Simulation summary

According to r2SCAN+rVV10, the reaction O-Mo(NtBu)2(NMe2)* + H → O-Mo(NtBu)2(NMeCH2)* + H2 (hydrogen abstraction by a radical; following O-H* + Mo(NtBu)2(NMe2)2 → O-Mo(NtBu)2(NMe2)* + HNMe2; the grafted Mo is bonded to one O of the surface) on α-cristobalite SiO2(101) with single silanols (one OH per surface Si) at 4.9 per nm² (1.63 nm² supercell) (remark: not checked against measurements) has an energy of adsorption before reaction, with negative values for bound states of -0.06 eV, an energy of the separated products relative to the separated reactants of -0.82 eV, a reaction energy excluding product desorption (separated reactants to adsorbed products) of -0.87 eV and a desorption energy of the gas-phase product of 0.05 eV.
According to HSE06-D3(BJ)//r2SCAN+rVV10, the reaction SiHCl3(g) → SiHCl2* + Cl* (dissociative adsorption) at the two atoms of one dimer (bare Si and bare Si) on otherwise Cl-covered Si(001)-2×1 (2.36 nm² cell) (remark: not checked against measurements) has an energy of adsorption before reaction, with negative values for bound states of -0.78 eV and a reaction energy ΔE, separated reactants → product of -2.35 eV.
According to RPBE//r2SCAN+rVV10, the reaction Si-H* + Ti(OiPr)4 → Si-Ti(OiPr)3* + iPrOH (ligand exchange on a hydrogen-ended surface) on H:Si0.5Ge0.5(100)-2×1 (two H per dimer, one on each atom) (1.22 nm² supercell) (remark: not checked against measurements; one random arrangement of the alloy) has an energy of adsorption before reaction, with negative values for bound states of 0.53 eV, an energy of the separated products relative to the separated reactants of 0.98 eV, a reaction energy excluding product desorption (separated reactants to adsorbed products) of 1.73 eV and a desorption energy of the gas-phase product of -0.75 eV.